- Cs5BrCl4 (space group I4/m): r2SCAN+rVV10 mean Bader basin volume (Cs) 40.2 Å³, mean Bader basin volume (Br) 46.6 Å³, mean Bader basin volume (Cl) 40.1 Å³